Rb2Te(111)/Ca2Pt3O8(0001) | r2SCAN+rVV10 with HSE06 band edges | valence-band edge of Rb2Te above that of Ca2Pt3O8: 0.972 eV | conduction-band edge of Rb2Te above that of Ca2Pt3O8: 0.530 eV
cubic ZrO2(111)/ZnO(0001)B, fit 3 | r2SCAN+rVV10 with HSE06 band edges | valence-band edge of ZrO2 above that of ZnO: 0.255 eV | conduction-band edge of ZrO2 above that of ZnO: 2.73 eV
LiF(100)/Ge(110), fit 4 | r2SCAN+rVV10 with HSE06 band edges | valence-band edge of LiF above that of Ge: -4.92 eV | conduction-band edge of LiF above that of Ge: 6.26 eV
Ba2ZrO4(110)/InGaSb2(100) [zincblende (110)], fit 2 | r2SCAN+rVV10 with HSE06 band edges | valence-band edge of Ba2ZrO4 above that of InGaSb2: -2.79 eV | conduction-band edge of Ba2ZrO4 above that of InGaSb2: 1.71 eV
Cmc21 Cs2S3(110) on F-43m GaAs(111)B, fit 2 | r2SCAN+rVV10 with HSE06 band edges | valence-band edge of Cs2S3 above that of GaAs: -0.991 eV | conduction-band edge of Cs2S3 above that of GaAs: 0.120 eV
AlSb(110)/SrY2O4(001) | r2SCAN+rVV10 with HSE06 band edges | valence-band edge of AlSb above that of SrY2O4: 3.03 eV | conduction-band edge of AlSb above that of SrY2O4: -0.722 eV
BiGaO3(001)/Si(110) | r2SCAN+rVV10 with HSE06 band edges | valence-band edge of BiGaO3 above that of Si: -1.80 eV | conduction-band edge of BiGaO3 above that of Si: 0.0226 eV
YN(100)/InGaO3(0001), fit 2 | r2SCAN+rVV10 with HSE06 band edges | valence-band edge of YN above that of InGaO3: 3.27 eV | conduction-band edge of YN above that of InGaO3: 1.04 eV
F-43m BAs(110) on Pnma LaScO3(001) | r2SCAN+rVV10 with HSE06 band edges | valence-band edge of BAs above that of LaScO3: 3.86 eV | conduction-band edge of BAs above that of LaScO3: -0.224 eV
BaS(100)/BaAgP(10-10) | r2SCAN+rVV10 with HSE06 band edges | valence-band edge of BaS above that of BaAgP: -1.98 eV | conduction-band edge of BaS above that of BaAgP: 0.350 eV
Fm-3m Xe(100) on Fd-3m Si(100) | r2SCAN+rVV10 with HSE06 band edges | valence-band edge of Xe above that of Si: -3.14 eV | conduction-band edge of Xe above that of Si: 2.72 eV
SrO(100)/Ba4As2O(001), fit 2 | r2SCAN+rVV10 with HSE06 band edges | valence-band edge of SrO above that of Ba4As2O: -2.27 eV | conduction-band edge of SrO above that of Ba4As2O: 1.38 eV
ZnSe(110)/CeO2(110) | r2SCAN+rVV10 with HSE06 band edges | valence-band edge of ZnSe above that of CeO2: 2.26 eV | conduction-band edge of ZnSe above that of CeO2: 1.13 eV
I4mm Pb2ZrTiO6(110) [perovskite (100)] on Pbam PbZrO3(001) | r2SCAN+rVV10 with HSE06 band edges | valence-band edge of Pb2ZrTiO6 above that of PbZrO3: 0.104 eV
MoO3(100)/BaS3(100) | r2SCAN+rVV10 with HSE06 band edges | valence-band edge of MoO3 above that of BaS3: -2.81 eV | conduction-band edge of MoO3 above that of BaS3: -2.06 eV
tetragonal ZrO2(001)/MgS(100) | r2SCAN+rVV10 with HSE06 band edges | valence-band edge of ZrO2 above that of MgS: -2.04 eV | conduction-band edge of ZrO2 above that of MgS: -0.187 eV
YOF(0001)/SnSb2Te4(0001) | r2SCAN+rVV10 with HSE06 band edges | valence-band edge of YOF above that of SnSb2Te4: -2.74 eV | conduction-band edge of YOF above that of SnSb2Te4: 3.70 eV
Fm-3m K2O(111) on Fm-3m CeO2(111) | r2SCAN+rVV10 with HSE06 band edges | valence-band edge of K2O above that of CeO2: 2.09 eV | conduction-band edge of K2O above that of CeO2: 1.82 eV
ZnIn2Se4(100)/BeTe(110) | r2SCAN+rVV10 with HSE06 band edges | valence-band edge of ZnIn2Se4 above that of BeTe: -1.29 eV | conduction-band edge of ZnIn2Se4 above that of BeTe: -1.86 eV
hexagonal MoTe2(0001)/TiO2(100) (P42/mnm), fit 2 | r2SCAN+rVV10 with HSE06 band edges | valence-band edge of MoTe2 above that of TiO2: 2.76 eV | conduction-band edge of MoTe2 above that of TiO2: 0.595 eV
Ba2ZnSb2(011)/hexagonal MoS2(0001) | r2SCAN+rVV10 with HSE06 band edges | valence-band edge of Ba2ZnSb2 above that of MoS2: 1.23 eV | conduction-band edge of Ba2ZnSb2 above that of MoS2: 0.399 eV
BiScO3(010)/CuGaS2(101) | r2SCAN+rVV10 with HSE06 band edges | valence-band edge of BiScO3 above that of CuGaS2: -1.90 eV | conduction-band edge of BiScO3 above that of CuGaS2: -0.497 eV
BiOF(001)/ε-GaSe(0001) | r2SCAN+rVV10 with HSE06 band edges | valence-band edge of BiOF above that of GaSe: -1.96 eV | conduction-band edge of BiOF above that of GaSe: 0.462 eV
P42/mnm SnO2(100) on P-6m2 GaSe(0001) | r2SCAN+rVV10 with HSE06 band edges | valence-band edge of SnO2 above that of GaSe: -2.87 eV | conduction-band edge of SnO2 above that of GaSe: -1.79 eV